Computed values

With r2SCAN, we obtain for Gd2S3-type Y2O3 (evaluated at temperature T = 300 K) a κL of 3.5 W/m-K, a lattice thermal conductivity κ_pure of isotopically pure material of 3.5 W/m-K, a lattice contribution to the thermal conductivity with 100 nm grains of 3.0 W/m-K, a thermal diffusivity due to phonons of 1.3 mm²/s, a constant-volume heat capacity of 2.64 MJ/(m³ K) and a heat-capacity-weighted anharmonic phonon linewidth as a percentage of frequency of 3.5. When Y2O3 (cubic, Ia-3) is measured, the thermal conductivity is 14 W/(m K) (polycrystal, 300 K).